First-principles data

compound  system  theory  remark  slab energy in excess of the bulk crystal divided by the total area of both surfaces [J m-2]  E_rel (reference: bulk monoclinic P21/c) [meV per cation]  magnitude of the vacuum-level step across the film [eV]
unsupported (001) nanosheet comprising 6 cationic layers of t-HfO2 (P42/nmc)  indexed with a = 3.6 Å, b = 3.6 Å, c = 5.2 Å, slab cell relaxed in plane, per-area values normalized to the as-cut area, no adsorbates  r2SCAN on r2SCAN+rVV10 geometries  not checked against measurements; the film left that phase as it relaxed, and what it became depends on the search  0.933  394.1  0.00